DFT results

compound	space group	system	theory	result
Li3Cu3V2Se8	R3m	-	r2SCAN	mean atomic volume 24.5 A^3/atom
NaCu3Te2	R-3m, rhombohedral	-	HSE06	computed smallest valence-to-conduction band separation at the same k-point 1.04 eV
SrCu5P3	Cmcm, orthorhombic	-	a learned potential, quasi-harmonic to first order, on a structure that the potential relaxed and DFT didn't	direction-averaged linear CTE at 300 K (MLIP) 16.1 ×10⁻⁶ K⁻¹; MLIP-predicted mode-averaged Gruneisen parameter at T = 300 K 1.97; (∂P/∂T)_V at 300 K from a machine-learned interatomic potential 5.00 MPa/K; αa(300 K) from a machine-learned interatomic potential 22.8 ×10⁻⁶ K⁻¹; MLIP-predicted axial thermal expansion coefficient αb at 300 K 12.8 ×10⁻⁶ K⁻¹; thermal expansion coefficient along the c axis at 300 K from a machine-learned potential 12.7 ×10⁻⁶ K⁻¹
La2Mg3P4	P63/mmc	temperature: 300	Boltzmann equation in PET-MAD, on a structure that the potential relaxed and DFT didn't	average lattice thermal conductivity at 300 K from the Boltzmann transport equation with a machine-learned potential 4.34 W/m-K; phonon thermal conductivity in the direction of highest conductivity at 300 K from Boltzmann transport calculations with an ML potential 5.18 W/m-K; LTC in the most thermally resistive direction at 300 K from the phonon Boltzmann equation with MLIP force constants 2.67 W/m-K; highest-to-lowest directional ratio of lattice thermal conductivity κl at 300 K obtained by solving the BTE with a machine learning potential (MLP) 1.94; Tr(κL)/3 of the isotope-pure crystal at 300 K from the phonon Boltzmann equation with an ML interatomic potential 4.42 W/m-K; MLIP-predicted mean relative line width of the phonon modes at 300 K from the Peierls-Boltzmann equation 1.8 %